| Crystal | System | Method | Remark | ΔE_TS vs. DB⁰ + H2(g) [eV] | Energy of the reaction-path end point relative to the neutral dangling bond and H2 at infinite separation [eV] |
|---|---|---|---|---|---|
| a Ge dangling bond (backed by three Ge) near the interface of GeO2 on Ge(111) | 1.0 Å into the Ge from interface 1, total charge 0, reaction: Ge• + H2 → Ge-H + H | RPBE | one path at one site in one model; the released atom ends up bonded, not free; may include a change elsewhere in the stack; not checked against measurements | 1.61 | 0.88 |